First-principles data

AlRh5Ca2P2 (P4/mbm) by r²SCAN -> worst-axis resistivity scaling figure of merit ρ0 × λ 61.7 ×10⁻¹⁶ Ω m²